First-principles data

Q: What does LDA give for trigonal GeSb₄STe₆ (P-3m1)?
A: The calculated smallest valence-to-conduction band gap at the same k-point is 0.231 eV.

Task: estimate the TM result for cubic Co₂FeAl (Fm-3m).
Answer: calculated electronic band gap 0.00 eV

Q: What does PBEsol give for K3RbHgP2 (R3m)?
A: The hole eff. mass (directional harmonic avg.) is 2.039 m_e.

Task: estimate the r2SCAN result for hexagonal Cu₆InSn (P-6m2).
Answer: cell volume per atom 14.0 Å³/atom

Q: What does LDA give for CO₂-III (at a pressure of 2 GPa)?
A: The hole eff. mass (directional harmonic avg.) is 2.089 m_e.

Q: What does TASK give for tetragonal Mn₄AgAl₅ (P4/mmm)?
A: The DOS near EF (about ±0.2 eV) is 0.457 states/eV per atom, the near-EF spin polarization is -36.83 % and the largest on-site spin moment is 3.282 μB.

Q: What does r2SCAN give for tetragonal Ru₈Si (I4/mmm) (uniaxial strain ε = +2.4% along [110])?
A: The average strain perpendicular to the loading direction is -0.756 %.

Q: What does TASK give for tetragonal Li₃SbO₄ (I4/mmm)?
A: The electron effective mass m* is 0.71 m_e.

Q: What does r2SCAN+rVV10 give for monoclinic Sr₂BiAsO₂Te₃ (Cm) (remark: doubtful: it includes the strain energy of another functional's geometry)?
A: The ΔHf is -1.51 eV atom⁻¹.

Task: estimate the r2SCAN+D4 result for monoclinic C₂As₄O₄Se₃ (C2/c).
Answer: wavenumber of the lowest-lying optical phonon at the Brillouin zone centre (negative if imaginary) -34.09 1/cm

Q: What does MACE-MPA-0 (machine-learned potential) give for hexagonal HfPdGa (P-62m) (remark: doubtful: it relaxed to a cell whose proportions differ from the given one's by over 8%)?
A: The wavenumber of the lowest-lying optical phonon at the Brillouin zone centre (negative if imaginary) is 82.84 1/cm.

Q: What does HSE06 give for tetragonal LaBi₂O₄Cl (P4/mmm) (biaxial ε∥ = -0.5%, (001) plane)?
A: The energy at which optical absorption first reaches 10 per micrometre is 4.317 eV, the reflectance R at λ = 589 nm is 15.48 %, the refractive index n (λ = 589 nm) is 2.297, the k (589 nm) is 0.000, the refractive index n (λ = 193 nm) is 2.763 and the k (193 nm) is 1.262.

Q: What does PBEsol give for AlBiO3 (C2/m)?
A: The Hill shear modulus is 38.32 GPa, the VRH-averaged elastic modulus E is 102.8 GPa, the VRH Poisson's ratio is 0.342, the longitudinal sound speed in the polycrystalline material is 4.519 km/s and the S-wave velocity of the polycrystalline material is 2.215 km/s.

Q: What does r2SCAN give for wurtzite GaAs?
A: The hole eff. mass (directional harmonic avg.) is 0.140 m_e.
In experiments on GaAs (F-43m), the hole mass is 0.48 m_e.

Q: What does r2SCAN give for trigonal ZrMo₂SiC₄ (P3m1) (biaxial ε∥ = -0.5%, (11-20) plane)?
A: The a is 3.422 Å, the unit-cell parameter c is 10.09 Å, the mass density is 5.803 g/cm^3, the mean distance to the closest neighbouring atom is 1.981 Å, the smallest first-neighbour distance of zirconium is 2.130 Å and the d_max from Zr to its first coordination shell is 2.348 Å.

Q: What does MS2 give for LuGaB2O6 (R-3)?
A: The hole eff. mass (directional harmonic avg.) is 1.857 m_e.